Computed values

crystal, space group, method, result
BaAu3As3, Pm-3n, HSE06 hybrid DFT, calculated band gap 0.00 eV
BaAuF, Cmcm, r2SCAN+rVV10, reflectance (450 nm) 40 %; reflectance (550 nm) 33 %; reflectance (633 nm) 29 %; reflectance (650 nm) 29 %
Ni5InSe, P4/mmm, r2SCAN meta-GGA, mean Bader charge (Ni) -0.01 e; mean Bader charge (In) 0.54 e; mean Bader charge (Se) -0.50 e
C6H21Cl3N2, P21, r2SCAN+rVV10, distance to the next valence band 0.00 eV
IrPTe, P213, r2SCAN meta-GGA, "electrons per atom (filled shells, Ir 5d) 8.0; band centre from the valence band top (filled shells, Ir 5d) -2.86 eV; electrons per atom (filled shells, P 3p) 3.5; band centre from the valence band top (filled shells, P 3p) -3.75 eV; electrons per atom (filled shells, Te 5s) 1.8; band centre from the valence band top (filled shells, Te 5s) -11.88 eV"
C8H8Br2O6, P21/c, r2SCAN+rVV10, "electrons per atom (filled shells, C 2p) 2.4; band centre from the valence band top (filled shells, C 2p) -4.94 eV; electrons per atom (filled shells, H 1s) 0.4; band centre from the valence band top (filled shells, H 1s) -6.80 eV; electrons per atom (filled shells, O 2p) 4.7; band centre from the valence band top (filled shells, O 2p) -3.92 eV"
Rb2RhSe2, Immm, r2SCAN+rVV10 shifted to the HSE06 gap, onset of direct absorption at 10 per μm 1.55 eV; efficiency of an ideal solar cell 0.5 μm thick by direct absorption 29.3 %
La6As3TeSe2, C2/m, r2SCAN+rVV10, wavelength (dip in reflectance) 420 nm; reflectance (dip in reflectance) 25 %
Fr2VCl5F, I4mm, r2SCAN+U+rVV10, mean spins with what they induce (V) 1 μB
SrLaAuSe3, P21/m, r2SCAN+rVV10, quadrupole coupling size (La) 5.32 MHz; highest NQR line (La) 1.08 MHz
TlLa(CO3)2, C2/c, r2SCAN meta-GGA, formation energy -2.08 eV per atom
Rb2LiSbF6, Fm-3m, r2SCAN meta-GGA, electron density of states mass 7.6 m_e; effective density of conduction states at 300 K 5.2e+20 per cm³; distance to the next conduction band 0.00 eV; hole mass 3.0 m_e; hole density of states mass 8.9 m_e; effective density of valence states at 300 K 6.7e+20 per cm³